Si(100)-(2×1), with one OH and one H on each dimer, and every OH on the same side of the row, reaction O-H* + InMe3 → O-InMe2* + CH4 (first ligand exchange), 1.18 nm² cell
functional: r2SCAN+rVV10
remark: its k-points omit Γ, so the gap may be too wide
lowest unoccupied eigenvalue of the final-state slab (E_vac = 0, any gas-phase product removed): -3.16 eV

α-cristobalite SiO2(101) with 4.9 single silanols per nm², reaction O-H* + GeCl4 → O-GeCl3* + HCl (first ligand exchange), 1.63 nm² cell
functional: HSE06-D3(BJ)//r2SCAN+rVV10
lowest unoccupied eigenvalue of the final-state slab (E_vac = 0, any gas-phase product removed): -2.62 eV